Simulation summary

## Y₃Sc₂In₃N₈ (Cm), Sc-site Mg (site 2 of 2), substitution level 1/4
LDA results
remark: doubtful: it includes the strain energy of another functional's geometry
substitution energy: 3.97 eV